W6PtCo (Pm-3); PBEsol; density of states N(E) averaged over approximately E_F ± 0.2 eV 1.063 states/eV per atom; spin polarization P close to the Fermi level -15.77 %
ordered AlSb0.75P0.25 (P-43m); LDA; computed direct band gap 0.916 eV
half-Heusler TaFeSb (F-43m); PBE0; computed direct band gap 3.184 eV
ordered Ge0.2Si0.8C (P3m1), in the SnSi4C5 lattice; HSE06@PBE; computed direct band gap 3.880 eV
sinoite (Si2N2O), +3% equibiaxial strain in (010); GW (G₀W₀@PBE); computed electronic band gap 6.36 eV
CuGaW2O8 (P2), -1.5% equibiaxial strain in (001); PET-MAD-S 1.6+D3(BJ) (machine-learned potential); atomic volume 10.4 A^3/atom
Pt2Si (P-62m), -2.4% biaxial strain in the (0001) plane; PW91; density of states N(E) averaged over approximately E_F ± 0.2 eV 0.219 states/eV per atom; elastic strain energy 10.87 meV per atom; average in-plane stress (tensile positive) -5.230 GPa
Ba4PbSn5O15 (P4/mmm), +1% equibiaxial strain in (001); PET-OMAD-S (machine-learned potential); atomic volume 14.1 A^3/atom
HfSiC2 (P63mc), ε_[11-20] = +1.5%, uniaxial; PBEsol; lattice constant a 3.350 Å; c lattice constant 10.66 Å; ρ 7.332 g/cm³; average nearest-neighbor distance ⟨d_NN⟩ 1.943 Å; minimum distance from Si to its nearest neighbors 1.851 Å; distance from silicon to the furthest atom in its first coordination sphere 2.017 Å
Fe3CoNi8 (Pmmm); PBEsol; magnetic moment 1.21 Bohr magnetons per atom
SrPbP (P-6m2); PBE; density of states N(E) averaged over approximately E_F ± 0.2 eV 0.326 states/eV per atom; average v_F 6.573 10⁵ m/s
Ni3Ag3Sn2 (Pm); PET-OMat-S (machine-learned potential); enthalpy of formation 0.01 eV/atom
Ca2Cr2O5 (Pbam), -2% equibiaxial strain in (001); PBEsol (remark: not the ground state); largest local magnetic moment (spin contribution) 2.148 Bohr magnetons; elastic strain energy 4.958 meV per atom; average in-plane stress (tensile positive) -3.783 GPa
LiSnSb (Cmc21); PBEsol; computed electronic band gap 0.00 eV
GeS2 (P42/nmc); GW (G₀W₀@PBE); computed direct band gap 2.325 eV
HfSSe, sheet, +3.2% uniaxial strain along a shortest lattice vector; PBEsol; average nearest-neighbor distance ⟨d_NN⟩ 2.561 Å; geometric thickness (center to center of the outermost atoms) 2.968 Å; minimum distance from Hf to its nearest neighbors 2.518 Å; distance from hafnium to the furthest atom in its first coordination sphere 2.679 Å; transverse in-plane strain ε_trans -0.649 %